compound; space group; case; method; remark; result; expt.
orthorhombic silver(III) oxide; No. 43; -; r2SCAN; -; "elastic constant (C44) 53.8 GPa; elastic constant (C55) 25.6 GPa; elastic constant (C66) 58.0 GPa"; -
monoclinic Ge₂SeS; No. 11; T = 600 K; r²SCAN+rVV10; -; "median free path (heat carriers) 11 nm; median speed (heat carriers) 1.8 km/s; median lifetime (heat carriers) 5.8 ps"; -
tetragonal SrAg₂F₈; No. 97; electron carriers; r²SCAN with spin–orbit coupling; -; "Seebeck coefficient at 300 K (doping 1e+18 per cm³) -729 μV/K; Seebeck coefficient at 300 K (doping 1e+19 per cm³) -530 μV/K; Seebeck coefficient at 300 K (doping 1e+20 per cm³) -333 μV/K; Seebeck coefficient at 300 K (doping 1e+21 per cm³) -142 μV/K"; -
rhombohedral Na₃VO₄·3H₂O; No. 146; -; r2SCAN; -; highest polar longitudinal frequency 3333 cm-1; -
rhombohedral CaYAsSe; No. 160; -; r²SCAN and r²SCAN+rVV10; -; highest polar longitudinal frequency 265 cm-1; -
CeSe2S; P21/m; -; r²SCAN+rVV10; -; "energy above hull 12 meV/atom; cohesive energy 4.71 eV/atom; density 5.24 g/cm³"; -
cubic Zr₆Pt₇Al₁₆; No. 225; -; r2SCAN; -; "superconducting temperature at other mu star (0.10) 2.1 K; superconducting temperature at other mu star (0.16) 0.72 K"; -
δ-tungsten trioxide; -; electron carriers; r²SCAN with spin–orbit coupling; -; "Seebeck coefficient at 600 K (doping 1e+18 per cm³) -625 μV/K; Seebeck coefficient at 600 K (doping 1e+19 per cm³) -427 μV/K; Seebeck coefficient at 600 K (doping 1e+20 per cm³) -229 μV/K; Seebeck coefficient at 600 K (doping 1e+21 per cm³) -63 μV/K"; -
Zr2CuSb3; P-4m2; -; PBEsol with spin–orbit coupling; -; "resistivity rise at 300 K 0.35 % per K; resistivity at 77 K 8.2 μΩ cm; resistivity of 8nm wire along best of three axes at 300 K 55 μΩ cm; current weighted mean free path at 300 K 4.9 nm; Drude lifetime at 300 K 9.1 fs; electronic thermal conductivity by Wiedemann Franz at 300 K 16 W/(m K)"; -
orthorhombic Ca₂ZnWN₄; No. 31; -; r2SCAN; has imaginary modes; "most imaginary phonon frequency -18 cm-1; highest phonon frequency 926 cm-1; highest longitudinal phonon frequency at gamma 925 cm-1"; -
hexagonal barium oxide; No. 194; -; r2SCAN; -; static dielectric constant 37.5; BaO (Fm-3m): static permittivity = 34 (at 248 and 333 K, 600 MHz)
cubic CdRh₂O₄; No. 227; T = 600 K; r2SCAN; -; "median free path (heat carriers) 43 nm; median speed (heat carriers) 2.8 km/s; median lifetime (heat carriers) 14 ps"; -
cubic TiRuRhAl; No. 216; -; HSE06; -; "electronic permittivity 33.9; refractive index 5.82; birefringence 0.000; reflectance below the gap 0.500; electronic polarisability 12.1 Å³ per formula unit"; -
trigonal TlAgZnF₆; No. 163; -; r2SCAN; -; "rms displacement along one axis at 0 K (Tl) 0.039 Å; rms displacement along one axis at 0 K (Ag) 0.048 Å; rms displacement along one axis at 0 K (Zn) 0.048 Å; rms displacement along one axis at 0 K (F) 0.072 Å"; -
orthorhombic CH₃CsN₂O; No. 19; holes; r²SCAN with spin–orbit coupling; The holes are so heavy that they may hop rather than move in bands, which the calculation assumes; "Seebeck coefficient at 900 K (doping 1e+18 per cm³) 824 μV/K; Seebeck coefficient at 900 K (doping 1e+19 per cm³) 626 μV/K; Seebeck coefficient at 900 K (doping 1e+20 per cm³) 427 μV/K; Seebeck coefficient at 900 K (doping 1e+21 per cm³) 228 μV/K"; -
HfFeGe; P-62m; -; r2SCAN; -; "rms displacement along one axis at 0 K (Hf) 0.030 Å; rms displacement along one axis at 0 K (Fe) 0.042 Å; rms displacement along one axis at 0 K (Ge) 0.036 Å"; -
Hf2(PO4)2(SO4); Cc; -; r2SCAN; -; "largest Pockels coefficient 1.06 pm/V; largest n3r 4.69 pm/V; largest n3r over the permittivity along the field 0.62 pm/V"; -
orthorhombic tin(II) oxide carbodiimide; No. 56; -; r2SCAN; -; "rms displacement along one axis at 0 K (Sn) 0.042 Å; rms displacement along one axis at 0 K (C) 0.061 Å; rms displacement along one axis at 0 K (O) 0.061 Å; rms displacement along one axis at 0 K (N) 0.070 Å"; -
monoclinic Cu₂CdGeTeS₃; No. 8; -; r²SCAN with spin–orbit coupling; The undoped crystal's own electrons and holes change the coefficient by 10 μV/K or more up to 10¹⁸ per cm³ at 600 K and up to 10¹⁹ at 900 K, and the second set's often at heavier doping and lower temperature too. Those values, of which some even have their sign reversed, hang on the gap, and on giving electrons and holes the same relaxation time. r2SCAN usually makes a gap too narrow. HSE06 gives these bands a gap of 1.17 eV; "undoped Seebeck coefficient with scattering by density of states (300 K) -810 μV/K; undoped Seebeck coefficient with scattering by density of states (600 K) -386 μV/K; undoped Seebeck coefficient with scattering by density of states (900 K) -243 μV/K"; -
Ag2IF·H2O; P21; -; r²SCAN+rVV10; -; "calculated least direct gap 1.48 eV; calculated band gap with spin-orbit coupling 1.41 eV"; -
monoclinic Al₄GeO₈; No. 12; -; r2SCAN; -; isochoric specific heat at 298 K 0.675 J/(g K); -
rhombohedral gallium telluride; No. 160; -; r²SCAN+rVV10 and r²SCAN; -; "strongest infrared line 181 cm-1; strongest infrared line's intensity 184 km/mol; total infrared intensity 201 km/mol; highest polar longitudinal frequency 287 cm-1"; -
Na3WO4F; Pnma; -; r2SCAN; -; "highest mode slope 6.6 cm-1/GPa; highest mode Gruneisen parameter 0.26; least Gruneisen parameter of modes from 50 cm-1 -3.7; bulk modulus 37 GPa"; -
SrCaCdP2; Cmc21; -; r²SCAN+rVV10; -; "mean on site force constant (Sr) 68 N/m; mean on site force constant (Ca) 90 N/m; mean on site force constant (Cd) 94 N/m; mean on site force constant (P) 105 N/m"; -
tetragonal Ba₅Tm₈Zn₄O₂₁; No. 87; -; HSE06; -; "electronic permittivity 3.94; refractive index 1.99; birefringence 0.001; reflectance below the gap 0.109; electronic polarisability 61.5 Å³ per formula unit"; -
NiSbSe; P213; -; r2SCAN; -; highest phonon energy 27 meV; -
orthorhombic BaMgSnSb₂; No. 36; holes; HSE06 with spin–orbit coupling; -; "Seebeck coefficient at 300 K (doping 1e+18 per cm³) -2 μV/K; Seebeck coefficient at 300 K (doping 1e+19 per cm³) -2 μV/K; Seebeck coefficient at 300 K (doping 1e+20 per cm³) -2 μV/K; Seebeck coefficient at 300 K (doping 1e+21 per cm³) 5 μV/K"; -
trigonal GeSi₇O₁₆; No. 152; Si 2p core level, reference: silicon, in space group 227; r2SCAN; -; "binding energy from the valence band top 99.84 eV; binding energy shift 1.05 eV; initial state part of the shift -1.62 eV; screening part of the shift 2.68 eV"; -
Sr3Ag2Fe2O5Se2; I4/mmm; -; r²SCAN and PBEsol+U; -; highest polar longitudinal frequency 768 cm-1; -
LaMgSi2; I41/amd; -; r2SCAN; -; "superconducting temperature at other mu star (0.10) 0.00 K; superconducting temperature at other mu star (0.16) 0.00 K"; -
monoclinic InGaTe₃; No. 9; -; HSE06 with spin–orbit coupling; -; "undoped carriers of each sign (600 K) 4.2e+14 per cm³; undoped carriers of each sign (900 K) 4.4e+16 per cm³"; -
rhombohedral Al₈C₃N₄; No. 166; -; r2SCAN; -; "mean on site force constant (Al) 287 N/m; mean on site force constant (C) 343 N/m; mean on site force constant (N) 286 N/m"; -